Task: estimate the r2SCAN result for an isolated 0.22 nm thick (0001) slab of rhenium [#194] (conduction along [11-20] at 300 K, thickness of 1 atomic plane) (remark: not checked against measurements; the relaxation wasn't fully converged; magnetic here, unlike the bulk, perhaps spuriously).
Answer: ballistic conductance per unit width 9.14 G₀/nm, Sharvin conductance per unit area 3.17 ×10¹⁵ S/m², ballistic G/A as a fraction of the bulk value 2.86, conductivity relative to bulk at the same constant relaxation time 4.38 and relative contribution of the majority spin channel to the total ballistic conductance 47 %